Simulation summary

RPBE//rev-vdW-DF2 predicts that MoCl5(a) + AlH2(a) → MoCl4(a) + AlH2Cl(a) on a Mo(110) surface (remark: only an estimate, as no saddle converged) has an activation barrier from the separately adsorbed reactants of 0.41 eV.